Crystal & Symmetry & experiment & Functional & Formation energy [eV/atom] \\
\hline
rhombohedral ScHfFe$_{4}$ & R$\bar{3}$m, no. 166 & - & r2SCAN meta-GGA & -0.23 \\
tetragonal Y$_{4}$MgNi$_{2}$Bi & I4/mcm, no. 140 & - & r2SCAN meta-GGA & -0.52 \\
monoclinic Dy$_{3}$B$_{8}$S$_{11}$Cl$_{3}$ & P2$_{1}$/m, no. 11 & - & r²SCAN+rVV10 & -1.21 \\
CsBiO2 & C2/c & - & HSE06 hybrid DFT & -1.28 \\
monoclinic HfClF$_{3}$ & P2$_{1}$/c, no. 14 & - & r²SCAN+rVV10 & -3.50 \\
orthorhombic Na$_{3}$NiO$_{2}$N & Cmc2$_{1}$, no. 36 & - & r2SCAN meta-GGA & -0.85 \\
monoclinic Ag$_{2}$TeI$_{6}$ & C2, no. 5 & - & r2SCAN meta-GGA & -0.17 \\
monoclinic Ba$_{7}$O$_{4}$I$_{6}$ & C2/m, no. 12 & - & r²SCAN+rVV10 & -2.40 \\
beta-Co(OH)$_{2}$ & - & formation enthalpy -539.7 kJ/mol (pink, 298.15 K) & r2SCAN meta-GGA & -1.05 \\
monoclinic RbAs & P2$_{1}$/c, no. 14 & - & r²SCAN+rVV10 & -0.58 \\
triclinic MgSn$_{2}$F$_{6}$ & P$\bar{1}$, no. 2 & - & r2SCAN meta-GGA & -2.81 \\
monoclinic Zr$_{3}$I$_{5}$Cl & P2$_{1}$/m, no. 11 & - & r²SCAN+rVV10 & -1.17 \\
Mg2Zr3F15 & P2/m & - & r2SCAN meta-GGA & -3.82 \\
cubic CrV$_{3}$O$_{6}$ & Ia$\bar{3}$, no. 206 & - & r2SCAN meta-GGA & -2.58 \\
rhombohedral LiGaSe$_{2}$ & R32, no. 155 & - & DFT (PBE) & -0.81 \\
monoclinic Mo$_{3}$S$_{4}$ & Cm, no. 8 & - & r2SCAN meta-GGA & -0.70 \\
triclinic CsInSn$_{2}$Te$_{6}$ & P1, no. 1 & - & r²SCAN+rVV10 & -0.48 \\
NaZnP & P-6m2 & - & HSE06 hybrid DFT & -0.46 \\
monoclinic Zr$_{5}$S$_{9}$Cl$_{2}$ & C2/m, no. 12 & - & r²SCAN+rVV10 & -1.81 \\
orthorhombic ZnMn$_{2}$FeO$_{4}$ & Cmmm, no. 65 & - & r²SCAN+U & -1.73 \\
orthorhombic LiLa$_{4}$RhO$_{8}$ & Cmmm, no. 65 & - & r2SCAN meta-GGA & -3.02 \\
CsO$_3$Ru & Pmmn, no. 59 & - & r2SCAN meta-GGA & -1.40 \\
monoclinic CaCuFe$_{2}$O$_{5}$ & P2$_{1}$/m, no. 11 & - & r2SCAN meta-GGA & -1.81 \\
beta-Cu$_{3}$Sb & - & Cu3Sb (phase not stated): formation enthalpy -2.5 kcal/mol (298 K) & r2SCAN meta-GGA & 0.21 \\
monoclinic K$_{2}$CuPdCl$_{6}$ & P2$_{1}$/m, no. 11 & - & r²SCAN+rVV10 & -1.36 \\
Na3TaS4 & P-43m & - & HSE06 hybrid DFT & -1.24 \\
rhombohedral Ni$_{2}$O$_{3}$ & R$\bar{3}$, no. 148 & Ni2O3 (phase not stated): formation enthalpy -489.5 kJ/mol, or -1.015 eV/atom & r²SCANh & -1.17 \\
AlCrVTe4 & Pmc21 & - & r2SCAN meta-GGA & -0.50 \\
tetragonal K$_{4}$Li$_{2}$HgS$_{4}$ & I4/mmm, no. 139 & - & r²SCAN+rVV10 & -1.22 \\
hexagonal Ba$_{2}$PtAlSi$_{2}$ & P$\bar{6}$m2, no. 187 & - & r2SCAN meta-GGA & -0.68 \\
KBiP2O7 & P1 & - & r2SCAN meta-GGA & -2.23 \\
monoclinic Mg$_{2}$Ta$_{7}$H$_{11}$ & Cm, no. 8 & - & r2SCAN meta-GGA & -0.20 \\